Simulation summary

Crystal	Symmetry	System	Method	Result
TaMoSe4	-	sheet, -2% uniaxial strain in its plane, at right angles to a shortest lattice vector	PET-OMat-S (machine-learned potential)	strain energy 2.299 meV per atom; uniaxial stress (tension positive) -1.087 N/m
LiCuH2	I-42d	-	MACE-MPA-0 (machine-learned potential)	G_VRH 26.49 GPa; E_VRH 68.20 GPa; total energy with respect to the P4/mmm structure -64.97 meV per atom; polycrystalline Poisson's ratio ν (Hill average) 0.287; longitudinal acoustic velocity (polycrystalline average) 5.071 km/s; shear sound speed (polycrystalline) 2.771 km/s
BiSbSeTe2	Cm	-	MS2	calculated bandgap energy 0.3 eV
GeSi5C6	P3m1	+1.5% uniaxial strain along [11-20]	GFN1-xTB (tight binding)	hole effective mass (harmonic mean over directions) 0.911 mₑ; strain energy 2.687 meV per atom; σ (uniaxial, tension positive) 5.002 GPa
Fe6GaSb	P-6m2	no spin	DFT (PBE)	calculated bandgap energy 0.0 eV
HfZrSe2Te2	P2/m	+2.4% uniaxial strain along [001]	r2SCAN+D3(BJ)	electronic density of states near the Fermi level (within about 0.2 eV) 0.084 states/eV per atom; strain energy 4.539 meV per atom; σ (uniaxial, tension positive) 2.136 GPa
Al3PAsSb	P3m1	-	mBJ	hole effective mass (harmonic mean over directions) 0.301 mₑ
ScCu	Pm-3m	on the lattice of ScAg	MACE-MPA-0 (machine-learned potential)	G_VRH 31.29 GPa; E_VRH 75.89 GPa; elastic tensor component C11 83.94 GPa; elastic tensor component C12 24.09 GPa; elastic tensor component C44 32.23 GPa; polycrystalline Poisson's ratio ν (Hill average) 0.213